{"compound": "Sc11Rh4Al9", "space_group": "Cmmm", "method": "DFT-r2SCAN", "r2SCAN plasma frequency [eV]": 2.52, "300 K resistivity of 8-nm-wide square nanowires calculated with the r²SCAN functional [μΩ·cm]": 33.8, "ρph(77 K) from Ziman's formula with r2SCAN [μΩ·cm]": 5.54, "Drude momentum relaxation time at T = 300 K calculated with r²SCAN [fs]": 16.6, "temperature coefficient of the phonon-limited resistivity at 300 K [% per K]": 0.382, "r2SCAN electrical resistivity anisotropy ratio (max/min)": 5.65}
{"compound": "YHfTaB6", "space_group": "P6mm", "system": "spin-orbit: if heavy", "method": "the bands' velocities (r2SCAN, with PBEsol's spin-orbit correction)", "r2SCAN plasma frequency [eV]": 3.75}
{"compound": "B2 HfRu", "system": "spin-orbit: if heavy", "method": "the bands' velocities (r2SCAN, with PBEsol's spin-orbit correction)", "r2SCAN plasma frequency [eV]": 4.05}
{"compound": "DyCuCd", "space_group": "P-62m", "method": "DFT-r2SCAN", "r2SCAN plasma frequency [eV]": 4.27, "300 K resistivity of 8-nm-wide square nanowires calculated with the r²SCAN functional [μΩ·cm]": 21.2, "ρph(77 K) from Ziman's formula with r2SCAN [μΩ·cm]": 4.90, "Drude momentum relaxation time at T = 300 K calculated with r²SCAN [fs]": 11.1, "temperature coefficient of resistivity (TCR) due to electron-phonon scattering at 300 K, calculated with r2SCAN [% per K]": 0.346, "r2SCAN electrical resistivity anisotropy ratio (max/min)": 1.77}
{"compound": "Sc3ZnAl7Ge", "space_group": "I4/mmm", "method": "DFT-r2SCAN", "r2SCAN plasma frequency [eV]": 4.35, "300 K resistivity of 8-nm-wide square nanowires calculated with the r²SCAN functional [μΩ·cm]": 28.5, "ρph(77 K) from Ziman's formula with r2SCAN [μΩ·cm]": 2.74, "Drude momentum relaxation time at T = 300 K calculated with r²SCAN [fs]": 13.8, "temperature coefficient of resistivity (TCR) due to electron-phonon scattering at 300 K, calculated with r2SCAN [% per K]": 0.375, "r2SCAN electrical resistivity anisotropy ratio (max/min)": 3.34}
{"compound": "MgHf5N6", "space_group": "C2/m", "method": "DFT-r2SCAN", "r2SCAN plasma frequency [eV]": 6.06, "300 K resistivity of 8-nm-wide square nanowires calculated with the r²SCAN functional [μΩ·cm]": 33.9, "ρph(77 K) from Ziman's formula with r2SCAN [μΩ·cm]": 2.68, "Drude momentum relaxation time at T = 300 K calculated with r²SCAN [fs]": 6.1, "temperature coefficient of resistivity (TCR) due to electron-phonon scattering at 300 K, calculated with r2SCAN [% per K]": 0.423, "ratio of the largest to the smallest principal resistivity": 1.63}
{"compound": "ScPtBe", "space_group": "Cmcm", "method": "DFT-r2SCAN", "r2SCAN plasma frequency [eV]": 5.06, "300 K resistivity of 8-nm-wide square nanowires calculated with the r²SCAN functional [μΩ·cm]": 20.5, "ρph(77 K) from Ziman's formula with r2SCAN [μΩ·cm]": 3.40, "Drude momentum relaxation time at T = 300 K calculated with r²SCAN [fs]": 8.0, "temperature coefficient of resistivity (TCR) due to electron-phonon scattering at 300 K, calculated with r2SCAN [% per K]": 0.384, "ratio of the largest to the smallest principal resistivity": 3.29}
{"compound": "rutile-type OsO2", "system": "spin-orbit: if heavy", "method": "the bands' velocities (r2SCAN, with PBEsol's spin-orbit correction)", "r2SCAN plasma frequency [eV]": 2.73}
{"compound": "NaCl-type DyBi", "method": "DFT-r2SCAN", "r2SCAN plasma frequency [eV]": 2.26, "ρph(77 K) from Ziman's resistivity formula [μΩ·cm]": 4.78, "Drude momentum relaxation time at T = 300 K calculated with r²SCAN [fs]": 38.9, "temperature coefficient of resistivity (TCR) due to electron-phonon scattering at 300 K, calculated with r2SCAN [% per K]": 0.347, "r2SCAN electrical resistivity anisotropy ratio (max/min)": 1.00, "phonon-limited resistivity at 300 K along the most conductive direction (r2SCAN) [μΩ·cm]": 24.51}
{"compound": "TaNbMo2C2N2", "space_group": "P3m1", "method": "DFT-r2SCAN", "r2SCAN plasma frequency [eV]": 2.77, "300 K resistivity of 8-nm-wide square nanowires calculated with the r²SCAN functional [μΩ·cm]": 46.2, "ρph(77 K) from Ziman's formula with r2SCAN [μΩ·cm]": 3.85, "Drude momentum relaxation time at T = 300 K calculated with r²SCAN [fs]": 14.1, "temperature coefficient of resistivity (TCR) due to electron-phonon scattering at 300 K, calculated with r2SCAN [% per K]": 0.454, "r2SCAN electrical resistivity anisotropy ratio (max/min)": 5.63}
{"compound": "Mg5Pd5Sb", "space_group": "P3m1", "system": "spin-orbit: if heavy", "method": "the bands' velocities (r2SCAN, with PBEsol's spin-orbit correction)", "r2SCAN plasma frequency [eV]": 4.70}
{"compound": "Ta3Ga2", "space_group": "P4/mbm", "system": "spin-orbit: if heavy", "method": "the bands' velocities (r2SCAN, with PBEsol's spin-orbit correction)", "r2SCAN plasma frequency [eV]": 3.66}
{"compound": "YThN2", "space_group": "I41/amd", "system": "spin-orbit: if heavy", "method": "the bands' velocities (r2SCAN, with PBEsol's spin-orbit correction)", "r2SCAN plasma frequency [eV]": 5.62}
{"compound": "PtCu6Au", "space_group": "Fm-3m", "system": "spin-orbit: if heavy", "method": "the bands' velocities (r2SCAN, with PBEsol's spin-orbit correction)", "r2SCAN plasma frequency [eV]": 6.04}
{"compound": "MgHfAgB3", "space_group": "R-3m", "method": "DFT-r2SCAN", "r2SCAN plasma frequency [eV]": 4.02, "300 K resistivity of 8-nm-wide square nanowires calculated with the r²SCAN functional [μΩ·cm]": 21.5, "ρph(77 K) from Ziman's formula with r2SCAN [μΩ·cm]": 1.76, "τ_Drude(300 K) [fs]": 26.9, "temperature coefficient of resistivity (TCR) due to electron-phonon scattering at 300 K, calculated with r2SCAN [% per K]": 0.410, "r2SCAN electrical resistivity anisotropy ratio (max/min)": 4.73}
{"compound": "RbPt6Cd6", "space_group": "Immm", "method": "DFT-r2SCAN", "r2SCAN plasma frequency [eV]": 4.09, "300 K resistivity of 8-nm-wide square nanowires calculated with the r²SCAN functional [μΩ·cm]": 27.5, "ρph(77 K) from Ziman's formula with r2SCAN [μΩ·cm]": 4.70, "Drude momentum relaxation time at T = 300 K calculated with r²SCAN [fs]": 13.2, "temperature coefficient of resistivity (TCR) due to electron-phonon scattering at 300 K, calculated with r2SCAN [% per K]": 0.343, "ratio of the largest to the smallest principal resistivity": 2.40}